{"compound": "CuAu-type In0.5Ga0.5As", "system": "H interstitial adjacent to a Ga vacancy defect, In and Ga in alternate (001) planes (the real alloy is mostly random), charge -2, atom: Ga with 4 As at 2.42 to 2.52 Å, 4.1 Å from the defect", "method": "PBEsol ΔSCF on r²SCAN geometries", "remark": "such values missed their lab check, which had only other elements; one k-point can split like atoms by about 0.3 eV", "Ga 2p core-electron binding energy shift (ΔCEBE) relative to the pristine lattice [eV]": -0.56}
{"compound": "perovskite (SrHfO3)_8 containing 1 Hf-site Ga and 1 O-site F", "system": "most stable configuration found, fully relaxed cell, P1 symmetry", "method": "PBEsol", "remark": "not checked against measurements", "lowest optical phonon frequency at q = 0 (40-atom cell, no non-analytic correction) [cm^-1]": 68, "highest zone-centre optical phonon frequency in the 40-atom cell without LO-TO splitting [cm^-1]": 816}
{"compound": "aqueous species FeF(H2O)5⁺", "system": "octahedral geometry, quintet state", "method": "ωB97M-V/SMD//B3LYP-D4 with no outer waters", "IAO partial charge of Fe [e]": 1.43, "IAO charge on the F ligand [e]": -0.82, "mean net charge per inner-sphere water molecule in the intrinsic atomic orbital basis [e]": 0.08, "highest IAO charge on any H atom [e]": 0.430, "spin density condensed to the iron atom": 3.77}
{"compound": "reaction TiCpCl3* → Ti(cyclo[CCHCHCHCH])Cl3* + H* on Si-terminated C54-TiSi2(111) precovered with 8.8 Cl per nm²", "system": "slab cell with a surface area of 1.36 nm²", "method": "harmonic transition-state theory on optB88-vdW//rev-vdW-DF2", "remark": "the same calculation in rev-vdW-DF2 missed its lab check on clean surfaces' barriers; the surface itself rearranges; the layer rearranges into a lower form than its reference; the barrier may be too high, as the path starts above the reactants' lowest state; counts from the reactant's rearranged layer; the top may be too high, as its layer is in a higher form than the reactant's; the search may have missed a lower arrangement of the layer; may include a further rebuilding of the surface; may be too fast, as any rise to the separated fragments isn't counted", "log10(kf/s⁻¹) at 200 °C": -13.7, "log10(kf/s⁻¹) at 300 °C": -9.1, "log10(kf/s⁻¹) at 400 °C": -5.9}
{"compound": "gaseous MoCl(OMe)⁻", "system": "anion of: chloro(methoxo)molybdenum", "method": "ωB97M-V//ωB97X-D3(BJ)", "lowest-energy spin multiplicity": 6}
{"compound": "rutile SnO2", "system": "Mg on the Sn site, charge -1, spin 1/2, about Cs symmetry, nucleus: Sn with 6 O at 2.02 to 2.09 Å, 4.78 Å from the atom with the most spin, mean of 2 alike", "method": "DD-PBE0 on HSE06 geometries", "net spin within the atom's Voronoi cell [electrons]": 0.000}
{"compound": "one Ru atom filling a single Ta vacancy 1.3 Å beneath the Al-terminated (110) facet of Al3Ta", "method": "rev-vdW-DF2", "Ru height above the topmost atoms of the clean surface [Å]": -1.48, "Ru off-centering distance [Å]": 0.22, "nearest-neighbor Ru–Al distance [Å]": 2.48, "partial charge on Ru from Bader analysis [e]": -2.26, "maximum displacement of the host atoms [Å]": 0.08}
{"compound": "Al(C2H5)Cl2 adsorbed on the Al/Rh-terminated RhAl(110) surface", "method": "detailed balance with unit sticking on rev-vdW-DF2", "remark": "this method missed its lab check on binding energies", "log10 of the rate constant for desorption in s⁻¹ at 200 °C": -2.8, "log10 of the rate constant for desorption in s⁻¹ at 300 °C": 0.7, "log10 of the rate constant for desorption in s⁻¹ at 400 °C": 3.0}
{"compound": "wurtzite AlN alloyed with B at 16.7% of the cation sites", "system": "(0001)-oriented film at -1% biaxial strain, single Al40B8N48 special quasirandom structure", "method": "r²SCAN+rVV10", "remark": "this method missed its lab check; functionals disagree widely", "k_t² [%]": 1.5}
{"compound": "polycrystalline rhodium line, fcc, with a 1 nm non-conducting liner", "system": "trench twice as deep as wide, 295 K, diffuse (p = 0) walls, grain length equal to conductor width", "method": "r²SCAN + a Boltzmann-Landauer line model", "remark": "not checked against measurements; some of the line model's inputs missed their lab checks; the comparison may favor copper; the functionals differ widely on the bulk resistivity", "line resistance relative to a Cu line with a 2 nm liner, 10 nm wide trench": 0.758, "line resistance relative to a Cu line with a 2 nm liner, 20 nm wide trench": 1.23, "line resistance relative to a Cu line with a 2 nm liner, 50 nm wide trench": 1.81}
{"compound": "thermal ALD of Mo on Mo(110) from MoI4, then AlH3(N(CH3)3)", "system": "doses: 10 Pa for 2 s then 100 Pa for 10 s, with 5 s purges", "method": "a mean-field microkinetic model on r²SCAN+rVV10//rev-vdW-DF2 (worse than guessing on published processes)", "remark": "this model missed its lab check; some by-products' volatility is assumed; saturation is unsure, as dense layers rebuild the surface; the cycles deposit an excess of the co-reactant's metal, off the film's composition; the co-reactant alone keeps depositing its own metal", "net GPC (Mo, 200 °C) [atoms/nm²]": 24, "net GPC (Mo, 300 °C) [atoms/nm²]": 24}
{"compound": "initially bare Al(110), after adsorbing 2.2 F per nm²", "system": "0.90 nm² cell", "method": "r²SCAN+rVV10", "q_F from Bader charge analysis, averaged over added F with 1 Al in the first coordination shell [e]": -0.91, "d_F-Al (avg.), added F bound to 1 Al [Å]": 1.664}
{"compound": "clean RuAl(110) surface", "system": "surface Al atom (bonded to 6 Ru and 3 Al, and to F of the adsorbate; level with the adsorbate-free surface's top heavy atom) beside reacted HF (split into F (on Al and Ru) and H (on Ru)), at a coverage of 1.00/nm²", "method": "PBEsol ΔSCF on r²SCAN+rVV10 geometries", "remark": "its lab check passed, but had no case like this; its calibration, in a metal, may not carry over; other products may be lower", "aluminum 2p3/2 electron binding energy below the Fermi level after calibration against a single experimental peak [eV]": 72.60}
{"compound": "4-atom Au cluster on the Cu(111) surface", "system": "minimum-energy piled-up or vertical arrangement", "method": "r²SCAN+rVV10", "shortest intracluster Au–Au distance [Å]": 2.66, "distance to the nearest surface Cu atom [Å]": 2.48, "Bader charge transfer from the cluster to the support (positive when the cluster loses electrons) [e]": -0.88, "ms of the cluster (Hirshfeld, net) [Bohr magnetons]": 0.0, "E_adh (vs. isolated cluster at its as-adsorbed geometry, positive if bound) [eV]": 8.13}
{"compound": "the gas-phase reaction Pt(CO)3(SMe2) → Pt(CO)2(SMe2) + CO", "method": "PBE0-D3(BJ)", "remark": "not checked against measurements", "bond dissociation energy at 298 K (as an enthalpy) [kJ mol⁻¹]": 70.3, "molar reaction entropy Δ_rS_m at 298 K and 1 bar [J/(mol K)]": 143}
{"compound": "gaseous Rh(C4H6)", "system": "name: (butadiene)rhodium", "method": "r²SCAN-D4//ωB97X-D3(BJ)", "remark": "not checked against measurements", "ionisation energy (vertical) [eV]": 6.44, "adiabatic ionization potential [eV]": 6.16, "electron affinity (vertical) [eV]": 0.53}
{"compound": "gas-phase DI process e⁻ + SF5Br → SF4Br⁺ (weakly associated fragments) + F + 2e⁻", "method": "B2GP-PLYP-D3(BJ)//ωB97X-D3(BJ)", "remark": "not checked against measurements", "thermochemical threshold at 0 K [eV]": 12.70}
{"compound": "antipolar orthorhombic (Pbca) HfO2 with La on 12.5% of the cation sites and Ta on 12.5% of the cation sites", "system": "stress-free, one quasi-random Hf24La4Ta4O64 cell", "method": "r²SCAN+rVV10", "cell volume normalised by the number of cation sites [Å^3]": 34.08}
{"compound": "a-HfO2 with an OH site density of 6.7 sites/nm²", "system": "reaction OH* + Hthd → thd* + H2O (Hthd = 2,2,6,6-tetramethyl-3,5-heptanedione (enol)), 2.39 nm² surface unit cell, gas-phase pressure of 10 Pa", "method": "transition-state theory on ωB97M-V//r²SCAN+rVV10", "remark": "r2SCAN+rVV10 missed its lab check on sticking probabilities; no saddle was found; one patch of a glass that a learned potential made; with estimated vibrations", "log10 of the fraction of impinging molecules that react at 250 °C": 0.0}
{"compound": "wurtzite GaN", "system": "Nb on the Ga site, M_tot = 1 μ_B at q = +1, M_tot = 2 μ_B at q = 0", "method": "r2SCAN", "remark": "one charge would lose its carrier to a band; such energies were too low in their lab check", "vertical electron photoionization energy of the defect in charge state 0 [eV]": 0.44, "Eem^vert (h⁺ capture, initial q = 0) [eV]": 1.92}
{"compound": "anatase TiO2 with 1 In for Ti and 1 Cl for O in 8 formula units", "system": "lowest arrangement found, stress-free, space group P1", "method": "HSE06 on r²SCAN+rVV10 geometries", "remark": "not checked against measurements; functionals give different forms of the anatase cell", "computed band gap [eV]": 4.02}
{"compound": "the reaction cyclo[CH2CH2CH2CHCH2CH2CHCH]* → cod* + H* on Ir(211)", "system": "cod: 1,5-cyclooctadiene", "method": "harmonic transition-state theory on optB88-vdW//rev-vdW-DF2", "remark": "the same calculation in rev-vdW-DF2 missed its lab check on barriers", "log10(kf/s⁻¹) at 200 °C": 10.7, "log10(kf/s⁻¹) at 300 °C": 11.1, "log10(kf/s⁻¹) at 400 °C": 11.4, "300 °C reverse rate constant per site at unit coverages, log10(k/s⁻¹)": 4.3}
{"compound": "the aqueous oxidation of the Si-Si bond of SiH(GeH3)(SiH3)-SiH3 (a cluster model of SiGe) by H2O2", "system": "3 further explicit waters, etchant at 1 mol/L, multistep oxidation", "method": "r²SCAN-D4/SMD//B3LYP-D4", "remark": "this method missed its lab check", "Gibbs free energy of association of the separated reactants into the reactant complex at 25 °C [kJ mol⁻¹]": 27.8, "Gibbs free energy of the first transition state (Si-O bond formation and 2 H transfers) relative to the separated reactants at 25 °C [kJ mol⁻¹]": 89.1, "intermediate Gibbs free energy w.r.t. reactants at infinite separation (unbroken bond, 25 °C) [kJ mol⁻¹]": 88.7, "G_rel of TS2 (Si–O formation + Si–Si scission + O–O scission + H transfer, 25 °C, zero at isolated reactants) [kJ mol⁻¹]": 88.5, "Gibbs free energy of the product complex relative to the separated reactants at 25 °C [kJ mol⁻¹]": -437.9}
{"compound": "α-Al2O3", "system": "Ni on the Al site, charge state +1, free-carrier scattering neglected, defect concentration 1 × 10²⁰ cm⁻³, directionally averaged", "method": "r²SCAN + T-matrix and Boltzmann transport", "remark": "this method missed its lab check on dopants that give free carriers; the defect's scattering is probably a little low", "lattice thermal conductivity at room temperature with a boundary scattering length of 20 nm [W m-1 K-1]": 12.3, "lattice thermal conductivity at room temperature with a boundary scattering length of 100 nm [W m-1 K-1]": 20.4, "lattice thermal conductivity at room temperature with a boundary scattering length of 1000 nm [W m-1 K-1]": 30.2}
{"compound": "gas-phase reaction YCp2(OtBu) → YCp2 + OtBu", "method": "PBE0-D3(BJ)", "length of the Y-O bond to the dissociating ligand before dissociation [Å]": 2.013, "sum of Wiberg-Mayer bond orders to the leaving ligand": 0.96, "relaxed bond force constant k_relaxed for the bond that dissociates [N/m]": 291, "Q_Bader(L), L = leaving ligand, reactant geometry [e]": -0.73, "electronic bond dissociation energy without fragment relaxation [kJ mol⁻¹]": 486}
{"compound": "gaseous AlH(nBu)", "system": "name: butylhydridoaluminium", "method": "ωB97M-V//ωB97X-D3(BJ)", "weight of Al-centered 3p orbitals in the relaxed anion's excess-electron orbital [%]": 52, "weight of Al-centered 3s orbitals in the relaxed anion's excess-electron orbital [%]": 28, "weight of H-centered 1s orbitals in the relaxed anion's excess-electron orbital [%]": 8, "weight of C-centered 2p orbitals in the relaxed anion's excess-electron orbital [%]": 7, "root-mean-square radius of the excess electron's orbital at the optimized anion geometry [Å]": 2.1}
{"compound": "the gas-phase dissociative electron attachment e⁻ + Ru(acac)(cod) → Ru(acac)⁻ + cod", "system": "acac: acetylacetonato, cod: 1,5-cyclooctadiene", "method": "PBE0-D3(BJ)//ωB97X-D3(BJ)", "remark": "not checked against measurements", "thermochemical threshold at 0 K [eV]": 3.25}
{"compound": "clean TiN(100) surface", "system": "reaction TiCl4 → TiCl3* + Cl* at a full inhibitor layer of butanethiol (bound by BuSH → C4H9S* + ½ H2; 5.6 per nm²), 1.78 nm² surface unit cell, gas-phase pressure of 10 Pa", "method": "transition-state theory on r²SCAN+rVV10", "remark": "not checked against measurements; from a constrained structure, not a true saddle; the inhibitors move aside, over an unknown barrier; the reference layer relaxed to a lower form; the top may be a constrained point on the way into the layer; with estimated vibrations", "activation energy of the reaction from the adsorbed state, from the local Arrhenius slope at 250 °C [eV]": 2.69, "log10 of the prefactor of the reaction from the adsorbed state in s⁻¹ at 250 °C": 12.1, "log10[k(250 °C)/s⁻¹] for the adsorbed precursor state reacting": -13.8, "log10 of the forward rate per site in s⁻¹ at 250 °C, ignoring the reverse reaction": -23.2}
{"compound": "AlN(10-10), with one NH2 on each top Al and one H on each top N, after adsorbing 2.2 HCl per nm²", "system": "0.93 nm² slab cell", "method": "HSE06//r²SCAN+rVV10", "vacuum level shift relative to the unmodified surface, referenced to the electrostatic potential deep in the slab [eV]": 1.26}
{"compound": "Si0.5Ge0.5(100)-(2×1), with one H on each dimer atom", "system": "etch step (*Ge)(*GeH)(*Si)SiH + F2(g) → (*Ge)(*Si)SiHF + *GeHF (F2 breaking the Si-Ge dimer bond), at a site where one Si atom starts bonded to H at 1.49, Si at 2.36, Ge at 2.40, Ge at 2.45 Å, 1.22 nm² cell", "method": "rev-vdW-DF2//r²SCAN+rVV10", "remark": "not checked against measurements; one random arrangement of the alloy", "product energy with respect to the separated reactants [eV]": -6.79, "E_rxn at the lowest-energy site found, separated reactants → product [eV]": -6.88}
{"compound": "the gas-phase ion-pair formation e⁻ + TiCl3(OSiH3) → TiCl2(OSiH3)⁺ + Cl⁻ + e⁻", "method": "B2GP-PLYP-D3(BJ)//ωB97X-D3(BJ)", "remark": "not checked against measurements", "thermochemical threshold at 0 K [eV]": 8.71}
{"compound": "WCl6* + Al* → WCl5* + AlCl* on W(110)", "method": "harmonic transition-state theory on r²SCAN+rVV10//rev-vdW-DF2", "remark": "the same calculation in rev-vdW-DF2 missed its lab check on barriers; the saddle is mainly another motion than the bond's breaking; further bonds break past the saddle", "300 °C reverse rate constant per site at unit coverages, log10(k/s⁻¹)": -22.2}